Computed values

When a hydroxyl's O at interstitial H (charge +1) in amorphous In-Ga-O with In:Ga = 3:1 is calculated with r²SCAN with a full core hole (remark: such values missed their lab check; a learned potential made the glass; some sites aren't minima in HSE06; some sites include a lasting rearrangement of the glass), the mean shift of the O K-edge absorption onset for the 9 sites coordinated by 2 In and 1 Ga, relative to the same atom in the defect-free structure is 1.94 eV, the edge-onset shift of the O K-edge X-ray absorption, same atom with versus without the defect, mean over 17 sites bonded to 3 In is 1.91 eV, the mean shift of the O K-edge absorption onset for the 3 sites coordinated by 1 In and 1 Ga, relative to the same atom in the defect-free structure is 1.97 eV, the average shift in the center of gravity of the O K-edge absorption spectrum relative to the same atom without the defect (33 sites) is 0.97 eV, the ΔE_centroid (O K-edge XAS, same atom with defect minus without, min over 33 sites) is 0.67 eV and the O K-edge absorption centroid shift relative to the same atom without the defect, maximum over 33 sites is 1.50 eV.
When an O atom (of a hydroxyl; neighbours Zn at 2.03 Å (which has 3 O), In at 2.23 Å (6 O); H at 0.985 Å; 0.98 Å from the defect) at interstitial H (charge +1; as a hydroxyl; nearest metals Zn at 2.4 Å, In at 2.6 Å, Zn at 2.8 Å, Ga at 3.2 Å and Ga at 3.4 Å) in a-InGaZnO (In:Ga:Zn = 3:2:1) is calculated with LAK with a full core hole on r²SCAN geometries (remark: such values missed their lab check; a learned potential made the glass), the O K-edge NEXAFS onset shift referenced to the same atom without the defect is 1.19 eV and the ΔE_centroid (O K-edge XAS, relative to the same atom without the defect) is 0.50 eV.
When the O atom (of those within 4 Å) whose 1s level changes most at an O vacancy (charge 0) in amorphous Ga-Zn-O with Ga:Zn = 1:5 is calculated with LAK with a full core hole on r²SCAN geometries (remark: such values missed their lab check; a learned potential made the glass; some sites include a lasting rearrangement of the glass), the ΔE_onset (O K-edge XAS, same atom with defect minus without, max over 28 sites) is -0.05 eV, the SD (1σ) of the shift in O K-edge XANES onset energy over 28 sites is 0.18 eV, the mean shift of the O K-edge absorption onset for the 8 sites coordinated by 1 Ga and 2 Zn, relative to the same atom in the defect-free structure is -0.33 eV, the mean shift of the O K-edge absorption onset for the 6 sites coordinated by 1 Ga and 3 Zn, relative to the same atom in the defect-free structure is -0.34 eV, the edge-onset shift of the O K-edge X-ray absorption, same atom with versus without the defect, mean over 3 sites bonded to 3 Zn is -0.31 eV and the edge-onset shift of the O K-edge X-ray absorption, same atom with versus without the defect, mean over 9 sites bonded to 4 Zn is -0.17 eV.
We ran r²SCAN with a full core hole on an O atom (of a hydroxyl; neighbours In at 2.17 Å (which has 6 O), In at 2.20 Å (6 O), In at 2.44 Å (6 O); H at 1.020 Å; 1.02 Å from the defect) at interstitial H (charge +1; as a hydroxyl; nearest metals In at 2.5 Å, In at 2.6 Å, In at 2.8 Å, Ga at 2.8 Å and In at 3.1 Å) in amorphous In-Ga oxide (In:Ga = 2:1) (remark: such values missed their lab check; a learned potential made the glass) and found that its O K-edge NEXAFS onset shift referenced to the same atom without the defect is 1.85 eV and its ΔE_centroid (O K-edge XAS, relative to the same atom without the defect) is 0.91 eV.